DFT results

Crystal	Space group	System	Functional	Result
IrRh3	Pmmm	neutral Rh antisite on the Ir site (RhIr), calculated in a cell of 32 atoms	r2SCAN	DOS within ~0.4 eV of E_F 1.209 states/eV per atom
TaVAl6	P4/mmm	Al-site Ge (Ge_Al) (next to 8 Al and 4 V), doped with 4.17% germanium	M06-SX	DOS within ~0.4 eV of E_F 0.107 states/eV per atom
V5S8	C2/m	vanadium-site P (P_V) (site 1 of 3), doped with 5% phosphorus	PBEsol	DOS within ~0.4 eV of E_F 0.636 states/eV per atom; spin polarization near the Fermi level 15.54 %; M_tot per cell 4.926 Bohr magnetons; maximum spin magnetic moment on a single atom 1.410 Bohr magnetons
La2Rh3PdSn2	P3m1	Sn-site Al (AlSn) (next to 3 Pd and 3 Rh), 1 in every 8 substituted	LAK	DOS within ~0.4 eV of E_F 0.546 states/eV per atom
CaZnIn	Pnma	In-site Ga (GaIn), 1 in every 8 substituted	HSE06	DOS within ~0.4 eV of E_F 0.340 states/eV per atom
Cd3SnSe4	P4/mmm	-	BEEF-vdW	DOS within ~0.4 eV of E_F 0.161 states/eV per atom
YCu2AlGa	Fmm2	-	PBEsol	DOS within ~0.4 eV of E_F 0.484 states/eV per atom; ΔH_mix relative to YCu2Ga2 (I4/mmm) and YCu2Al2 (I4/mmm) -2.614 meV atom⁻¹
LaYSbO2	I4mm	neutral B interstitial defect (B_i), calculated in a cell of 25 atoms	rev-vdW-DF2	DOS within ~0.4 eV of E_F 0.087 states/eV per atom